Calculated properties

We ran HISS on NaLiSiH6 (P312) and found that its calculated widest DOS gap near the Fermi level E<sub>F</sub> is 3.966 eV and its calculated energy separation between the highest filled and lowest empty states is 3.966 eV.
When MgZn<sub>4</sub>O<sub>5</sub> (Immm) is calculated with DD-r2SCANH, the calculated widest DOS gap near the Fermi level E<sub>F</sub> is 4.104 eV and the calculated energy separation between the highest filled and lowest empty states is 4.104 eV. In the lab, Zn0.8Mg0.2O (alloy, wurtzite, P63mc) shows an optical gap of 3.75 eV (film, 300 K, nominal composition, Mg fraction 0.1725 by EDX, Tauc plot of absorption).
When Cd<sub>Al</sub> in In<sub>3</sub>Ga<sub>3</sub>Al<sub>2</sub>N<sub>8</sub> (C222) (1 out of 4) is calculated with r2SCAN+D3(BJ), the calculated widest DOS gap near the Fermi level E<sub>F</sub> is 1.216 eV and the calculated energy separation between the highest filled and lowest empty states is 0.000 eV.
We ran optB88-vdW on a neutral N vacancy (next to 2 Sc and 4 Y) in Y2Sc3InN6 (P2/m) (24-atom cell) and found that its calculated widest DOS gap near the Fermi level E<sub>F</sub> is 0.633 eV and its calculated energy separation between the highest filled and lowest empty states is 0.000 eV.
When Se substituting for N (site 2 of 2) in AuAgC4N4 (P2/c) (1 in 16) is calculated with r²SCAN, the calculated widest DOS gap near the Fermi level E<sub>F</sub> is 1.036 eV and the calculated energy separation between the highest filled and lowest empty states is 0.551 eV.
We ran HSEsol on Fe<sub>Cr</sub> in MgCrF<sub>6</sub> (R-3) (1 out of 4) (remark: doubtful: the run may have ended in a false, metastable or unconverged electronic or spin state) and found that its calculated widest DOS gap near the Fermi level E<sub>F</sub> is 2.790 eV, its calculated energy separation between the highest filled and lowest empty states is 2.790 eV, its net spin magnetic moment per cell is 8 μ_B and its largest on-site spin moment is 1.995 μ_B.
We ran N12 on AuOCl (R-3) and found that its calculated widest DOS gap near the Fermi level E<sub>F</sub> is 0.976 eV and its calculated energy separation between the highest filled and lowest empty states is 0.976 eV.
We ran HSE06 on a neutral In vacancy in InGeI3 (Cmcm) (30-atom cell) and found that its calculated widest DOS gap near the Fermi level E<sub>F</sub> is 2.062 eV and its calculated energy separation between the highest filled and lowest empty states is 0.000 eV.
We ran r2SCAN0 on Bi substituting for Po in PoO2 (Fm-3m) (1 in 16) and found that its calculated widest DOS gap near the Fermi level E<sub>F</sub> is 1.732 eV, its calculated energy separation between the highest filled and lowest empty states is 1.441 eV, its net spin magnetic moment per cell is 1 μ_B and its largest on-site spin moment is 0.181 μ_B.
We ran M08-SO on S<sub>O</sub> (1-fold site) in BaTiV<sub>2</sub>O<sub>8</sub> (P-3m1) (1 out of 24) and found that its calculated widest DOS gap near the Fermi level E<sub>F</sub> is 5.777 eV and its calculated energy separation between the highest filled and lowest empty states is 5.777 eV.
When Sn incorporated on the Ge sublattice (Sn_Ge) in wurtzite-stannite Cu₂ZnGeS₄ (substituted fraction x = 1/4) is calculated with HSE06, the calculated widest DOS gap near the Fermi level E<sub>F</sub> is 1.664 eV and the calculated energy separation between the highest filled and lowest empty states is 1.664 eV. As measured, undoped Cu2ZnGeS4 (wurtz-stannite, Pmn21) has a band gap of 2.25 eV (direct).
When SO<sub>3</sub> (P2<sub>1</sub>/c) is calculated with rVV10, the calculated widest DOS gap near the Fermi level E<sub>F</sub> is 4.739 eV and the calculated energy separation between the highest filled and lowest empty states is 4.739 eV.
When Sn<sub>Si</sub> (site 5 of 5) in Si<sub>5</sub>C<sub>7</sub> (Pm) (1 out of 20) is calculated with vdW-DF2, the calculated widest DOS gap near the Fermi level E<sub>F</sub> is 1.008 eV and the calculated energy separation between the highest filled and lowest empty states is 1.008 eV.
When Bi substituting for Se (site 1 of 4) in Zn3Se2Te (P3m1) (1 in 16) is calculated with r²SCAN (remark: doubtful: the moment doesn't fit the electron count, so bands are partly filled on this k-mesh), the calculated widest DOS gap near the Fermi level E<sub>F</sub> is 0.675 eV and the calculated energy separation between the highest filled and lowest empty states is 0.000 eV.
When MgTl<sub>2</sub>MnF<sub>6</sub> (Fm-3m) is calculated with HSE06, the calculated widest DOS gap near the Fermi level E<sub>F</sub> is 4.923 eV, the calculated energy separation between the highest filled and lowest empty states is 4.923 eV and the largest on-site spin moment is 4.500 μ_B.
We ran HSE06 on In<sub>V</sub> in Y<sub>2</sub>VO<sub>5</sub> (C2/c) (1 out of 4) and found that its calculated widest DOS gap near the Fermi level E<sub>F</sub> is 2.343 eV, its calculated energy separation between the highest filled and lowest empty states is 2.343 eV, its net spin magnetic moment per cell is 2 μ_B and its largest on-site spin moment is 0.772 μ_B.